Simulation summary

At the r²SCAN level, antipolar orthorhombic (Pbca) ZrO2 with Y on 6.25% of the cation sites and V on 6.25% of the cation sites (stress-free, one quasi-random Zr28Y2V2O64 cell) (remark: not checked against measurements) shows a shortest cell edge in the pseudocubic setting of 5.041 angstrom, a second-longest pseudocubic lattice parameter of 5.099 angstrom and a largest of the three pseudocubic cell lengths of 5.261 angstrom.

According to TASK, an O vacancy near the interface of HfO2/SiO2 on Si(001) (model 2) (0.0 Å into the Si from interface 1, the upper (001) face of Si against SiO2) (remark: one site in one model; shallow levels aren't counted) has a charge state stable for all Fermi levels in the Si band gap of 0.00 e.

According to PW6B95-D3(BJ)//ωB97X-D3(BJ), the product complex for the gas-phase ligand-exchange reaction ReF₆ + AlH(CH₃)₂ → ReHF₅ + Al(CH₃)₂F (doublet spin state) (remark: not checked against measurements; strong spin-orbit coupling is left out) has a relative enthalpy ΔH at 298 K (isolated reactants taken as zero) of -231.1 kJ mol⁻¹.

At the HSE06 level, substitutional Co on the Zr site in monoclinic O₂Zr (charge -1, spin 2, about C1 symmetry, nucleus: O with 3 Zr at 2.12 to 2.25 Å and 1 Co at 2.30 Å, 2.3 Å from the atom with the most spin) shows a net p-electron spin within the atom's projector augmented-wave sphere of 0.042 electrons.

At the PBEsol on r2SCAN geometries level, an extra Pd atom in amorphous Ti42Si8N50 (relaxed from the largest voids, mean over sites) (remark: the same calculation in r2SCAN missed its lab check; a learned potential made the glass; the glass settled further at some sites; single hops understate the barrier to diffusion) shows an E_m of the easiest single hop of 1.34 eV.

According to ωB97X-D3(BJ), the gas-phase ligand exchange RuF5 + SiH3N(CH3)2 → Ru(N(CH3)2)F4 + SiH3F has a ΔS_rxn at 298 K and 1 bar of -22.0 J/(mol K) and a reaction zero-point energy change ΔE_ZPE of 1.0 kJ mol⁻¹.

According to r2SCAN+rVV10, a surface O atom (bonded to H and Hf, and to Ru of the adsorbate; accepting an H bond from O; level with the adsorbate-free surface's top heavy atom) beside intact adsorbed RuO4 on hydroxylated monoclinic HfO2(-111), with 2.3 terminal OH, 2.3 bridging OH and 2.3 H2O per nm² (coverage 0.76 per nm²) (remark: a bond of the surface opens) has a r(O-H) of 0.96 angstrom, a r(O-Hf) of 2.25 angstrom, an O–Ru(ads) bond length of 2.28 angstrom and a hydrogen-bond distance to the H of the donor O–H group of 1.54 angstrom.

At the PBE0-D3(BJ)//ωB97X-D3(BJ) level, the gas-phase protolysis InCp + CH3CH2OH → In(CH3CH2O) + CpH shows a reaction enthalpy ΔH_r (298 K) of 72.8 kJ mol⁻¹.

At the rev-vdW-DF2 level, CCHCHCHC(a) → CHCHCHC(a) + C(a) on Ir(111) precovered with 3.9 × 10¹⁴ N atoms/cm² (slab area 1.03 × 10⁻¹⁴ cm² per cell) (remark: the barrier may be too high, as the path starts above the reactants' lowest state; the saddle has no imaginary mode on a rigid slab; the layer rearranges into a higher form than its reference, and a lower one may exist) shows a stretched C–C distance of the dissociating bond in the transition state of 2.66 angstrom, a net QTAIM charge on the adsorbate in the transition state of -0.70 e and a ZPE correction to E_a,fwd of -0.07 eV.

At the PBEsol ΔSCF on r2SCAN+rVV10 geometries level, a surface Ti atom (bonded to 8 Si, and to Cl of the adsorbate; level with the adsorbate-free surface's top heavy atom; one of 3 alike) beside reacted WCl5 (split into Cl4W (on Si and Ti) and Cl (on Ti)) on bare C54-TiSi2(001) (coverage 0.64 per nm²) (remark: its lab check passed, but had no case like this; the thin slab distorts; the surface is metastable, as it has a lower form; its calibration, in a metal, may not carry over; other products may be lower) shows a BE(Ti 2p3/2) relative to the Fermi edge with single-line experimental calibration of 453.93 eV.

At the r2SCAN+rVV10 level, the reaction AsH2C(CH3)3(g) → AsHC(CH3)3* + H* (dissociative adsorption; AsHC(CH3)3 goes to the Ga atom and H to the As atom) at two bonded surface atoms (bare Ga and bare As) on clean GaAs (110) (slab model with a 1.35 nm² lateral cell) (remark: not checked against measurements) shows a pre-reaction adsorption energy, negative when bound of -1.02 eV and a ΔE_rxn from the separated reactants to the product of -0.81 eV.

At the r²SCAN level, substitutional Sc on the Ga site in GaN (in the q = 0 charge state) (remark: such values missed their lab check, which had only other elements) shows an initial-state Ga 2p core-level binding-energy shift relative to the perfect crystal, averaged over 10 atoms 3.2 Å from the defect center of 0.00 eV and a Ga 2p XPS binding energy shift from the pristine host (initial-state approximation, one atom 5.1 Å away from the defect center) of 0.06 eV.